First-principles data

According to a mean-field microkinetic model on rev-vdW-DF2 (worse than guessing on published processes), thermal ALD of WSi2 on Si-terminated tetragonal WSi2(112) using WBr5, SiH4 and H2 in sequence (doses: 10 Pa for 2 s then 100 Pa for 10 s then 100 Pa for 10 s, with 5 s purges) (remark: this model missed its lab check; growth from the precursor alone may be false; some by-products' volatility is assumed; whether it grows is reversed if a metal atom can join or leave the film with one halogen; saturation is unsure, as dense layers rebuild the surface; no growth of WSi2; that may be false, as this functional puts deposition too far uphill) has a net Si growth per cycle (100 °C) of 0.00 atoms/nm², a net W growth per cycle (100 °C) of 0.00 atoms/nm², a net Si growth per cycle (200 °C) of -0.0053 atoms/nm² and a net W growth per cycle (200 °C) of 0.00 atoms/nm². At the a mean-field microkinetic model on optB88-vdW//rev-vdW-DF2 (worse than guessing on published processes) level, thermal ALD of TiSi2 on Si-terminated C54-TiSi2(111) from TiCpCl3, then Si2Cl6, then H2 (doses: 10 Pa for 2 s then 100 Pa for 10 s then 100 Pa for 10 s, with 5 s purges) (remark: this model missed its lab check; the model has no sink for the precursor's carbon, so any that stays limits growth; saturation is unsure, as dense layers rebuild the surface; no growth of TiSi2, with solid SiC favoured; that may be false, as this functional puts deposition too far uphill; not yet steady) shows a net Si growth per cycle (300 °C) of 0.0086 atoms/nm², a net Ti growth per cycle (300 °C) of 0.00 atoms/nm², a net Si growth per cycle (400 °C) of 0.00 atoms/nm² and a net Ti growth per cycle (400 °C) of -0.0084 atoms/nm². At the a mean-field microkinetic model on r2SCAN+rVV10//rev-vdW-DF2 (worse than guessing on published processes) level, three-step thermal ALD of TaSi$_2$ with TaCl$_5$, SiHCl$_3$ and H$_2$ pulses, in that order, on Si-terminated TaSi$_2$(10$\bar{1}$2) (doses: 10 Pa for 2 s then 100 Pa for 10 s then 100 Pa for 10 s, with 5 s purges) (remark: this model missed its lab check; some by-products' volatility is assumed; saturation is unsure, as dense layers rebuild the surface; no growth of TaSi2; that may be false, as this functional puts deposition too far uphill) shows a net Si growth per cycle (200 °C) of 0.00 atoms/nm², a net Ta growth per cycle (200 °C) of 0.00 atoms/nm², a net Si growth per cycle (300 °C) of 0.00 atoms/nm² and a net Ta growth per cycle (300 °C) of 0.00 atoms/nm².